First-principles data

Formula  Case  Theory  Remark  Result
β-Si3N4(0001) with respective NH2 and NH surface densities of 6.0 and 6.0 nm⁻²  reaction N-H* + SiH2(NMe2)2 → N-SiH2(NMe2)* + HNMe2 (first ligand exchange), 1.50 nm² cell  r2SCAN+rVV10  not checked against measurements  binding energy of the reactant to the surface (negative if bound) -0.56 eV; net energy change from isolated reactants to isolated products -0.34 eV; energy of reaction ΔE_r at the most favourable site studied (reactants and products both separated) -0.43 eV; reaction energy ΔE_r before product desorption, referenced to the separated reactants -0.61 eV; ΔE for desorption of the volatile product 0.26 eV
silicon (100) surface in the 2×1 reconstruction with one hydrogen atom at each end of every dimer  etch step (*Si)2(*SiH)SiH + HCl(g) → (*Si)2SiHCl + *SiH2 (HCl breaking the Si-Si dimer bond; doped with P; P in place of a subsurface Si, two bonds from the site), 1.18 nm² cell  RPBE//r2SCAN+rVV10  not checked against measurements; a state is metallic, and so sensitive to the k-mesh  adsorption energy ΔE_ads of the unreacted species (more negative = more strongly bound) 0.15 eV
α-cristobalite SiO2(101) surface with 4.9 single silanol groups/nm²  reaction O-Ta(NMe2)4* + H2S → O-Ta(NMe2)3(SH)* + HNMe2 (co-reactant's ligand exchange; following O-H* + Ta(NMe2)5 → O-Ta(NMe2)4* + HNMe2; the grafted Ta is bonded to one O of the surface), 1.63 nm² cell  HSE06-D3(BJ)//r2SCAN+rVV10 with a ωB97M-V cluster correction  not checked against measurements  binding energy of the reactant to the surface (negative if bound) -0.45 eV; net energy change from isolated reactants to isolated products -0.53 eV; reaction energy ΔE_r before product desorption, referenced to the separated reactants -1.35 eV; ΔE for desorption of the volatile product 0.82 eV
H-covered Si(001)-2×1  reaction Si(SiH3)4(g) + H* → Si(SiH3)3* + SiH4(g) (exchange with a surface group; the two bonds swap partners) at a surface Ge atom next to Si, 2.36 nm² cell  RPBE//r2SCAN+rVV10  not checked against measurements  E_ads of the unreacted molecule (negative = bound) 0.51 eV; E(separated products) − E(separated reactants) 0.22 eV
monoclinic HfO2(-111) bearing 2.3 terminal OH and 2.3 bridging OH per nm² (hydroxylated)  reaction O-H* + ZnCl2 → O-ZnCl* + HCl (first ligand exchange), 1.31 nm² cell  rev-vdW-DF2//r2SCAN+rVV10  not checked against measurements  binding energy of the reactant to the surface (negative if bound) -2.12 eV; net energy change from isolated reactants to isolated products 0.51 eV; energy of reaction ΔE_r at the most favourable site studied (reactants and products both separated) 0.01 eV; reaction energy ΔE_r before product desorption, referenced to the separated reactants -0.10 eV; ΔE for desorption of the volatile product 0.61 eV
bare InP(110)  reaction H2 → H* + H* (dissociative adsorption), 1.47 nm² cell  rev-vdW-DF2//r2SCAN+rVV10  not checked against measurements  E_ads of the unreacted molecule (negative = bound) -0.07 eV; reaction energy with the separated reactants as the zero of energy, to the product 0.25 eV; reaction energy at the most stable site found, from separated reactants to product -0.17 eV
Ge(111), with one H on each top Ge atom  etch step (*Ge)SiH2Cl + HF(g) → *GeH + SiH2ClF(g) (HF breaking the last Si-Ge back bond), 1.25 nm² cell  HSE06-D3(BJ)//r2SCAN+rVV10 with a CCSD(T) cluster correction  not checked against measurements  adsorption energy ΔE_ads of the unreacted species (more negative = more strongly bound) -0.18 eV; net energy change from isolated reactants to isolated products -0.88 eV; reaction energy before product desorption (relative to isolated reactants) -1.12 eV; energy required to desorb the volatile reaction product 0.24 eV
clean aluminum (111) surface  reaction SiHMe3 → SiMe3* + H* (dissociative adsorption), 1.10 nm² cell  RPBE//r2SCAN+rVV10  not checked against measurements  E_ads of the unreacted molecule (negative = bound) 0.17 eV; reaction energy with the separated reactants as the zero of energy, to the product 0.86 eV
fluorinated α-Al2O3(0001) with 10.2 F/nm²  ligand transfer F* + In(CH3)3 → CH3* + InF(CH3)2, which hands CH3 to a top Al atom (originally bonded to 2 O and 2 F), 1.37 nm² cell  RPBE//r2SCAN+rVV10  not checked against measurements; the starting site has a lower form  adsorption energy E_ads prior to reaction, with negative values for exothermic adsorption -0.28 eV; energy of reaction between the separated reactants and the separated products 0.33 eV; ΔE from separated reactants to adsorbed products, prior to desorption -0.43 eV; desorption energy of the gaseous reaction product 0.76 eV
4H-SiC(0001) with a single hydrogen atom chemisorbed on each first-layer Si atom  etch step (*C)3Si• + COF2(g) → (*C)3SiF + COF(g) (the dangling bond taking F from COF2), 0.98 nm² cell  HSE06-D3(BJ)//r2SCAN+rVV10 with a ωB97M-V cluster correction  not checked against measurements; on the hexagonally stacked one of this polytype's two terraces  adsorption energy ΔE_ads of the unreacted species (more negative = more strongly bound) -0.14 eV; net energy change from isolated reactants to isolated products -1.47 eV; reaction energy before product desorption (relative to isolated reactants) -1.63 eV; energy required to desorb the volatile reaction product 0.16 eV
OH-terminated anatase TiO2(001) with 4.7 terminal OH groups per nm²  reaction O-H* + TiI4 → O-TiI3* + HI (first ligand exchange), 1.28 nm² cell  rev-vdW-DF2//r2SCAN+rVV10  not checked against measurements; other bonds change too  E_ads of the unreacted molecule (negative = bound) -0.73 eV
clean GaAs(110)  reaction AsH3(g) → AsH2* + H* (dissociative adsorption; AsH2 goes to the Al atom and H to the As atom) at two bonded surface atoms (bare Al and bare As), 1.35 nm² cell  HSE06-D3(BJ)//r2SCAN+rVV10  not checked against measurements  E_ads of the unreacted molecule (negative = bound) -1.01 eV; reaction energy with the separated reactants as the zero of energy, to the product -0.51 eV; reaction energy at the most stable site found, from separated reactants to product -1.10 eV